When CsTlBr2 (R-3m) is calculated with r2SCAN+rVV10, the conduction-band effective mass is 0.48 mₑ.
When SiTa2Te4 (P21/c) is calculated with r2SCAN+rVV10, the energy above the convex hull is 0.0 meV atom⁻¹, the E_coh is 4.95 eV/atom, the density is 8.30 g cm⁻³ and the formation energy per atom including spin-orbit coupling is -0.440 eV/atom.
When ThCr2Si2-type Ir2Si2Sm is calculated with r²SCAN, the avg. Bader vol. (Sm) is 17.0 Å³, the avg. Bader vol. (Ir) is 21.3 Å³ and the avg. Bader vol. (Si) is 12.1 Å³.
We ran r²SCAN on Ru5Sn7 (I4mm) and found that its shear modulus of elasticity is 56.7 GPa, its Young's modulus is 150 GPa, its Poisson coefficient is 0.33, its density is 9.45 g cm⁻³, its B is 142 GPa and its A^U is 0.12.
When As3C3Ti4W2 (C2/c) is calculated with r²SCAN, the average net Bader charge per Ti atom is 1.58 e, the average net Bader charge per W atom is 1.25 e, the average net Bader charge per C atom is -1.85 e and the average net Bader charge per As atom is -1.09 e.
We ran r2SCAN+U on BrCoO2Sr (Cmcm) and found that its net spin moment is 0.0 μ_B/atom.
We ran r2SCAN+rVV10 on Ba5Ge2Te2 (Cmce) and found that its avg. Bader vol. (Ba) is 30.6 Å³, its avg. Bader vol. (Ge) is 42.5 Å³ and its avg. Bader vol. (Te) is 52.5 Å³.
When In3La9N2 (P-3m1) is calculated with r²SCAN, the maximum ρλ over the transport axes is 30.9 ×10⁻¹⁶ Ω m² and the charge-current spin polarization Pj is -9 %.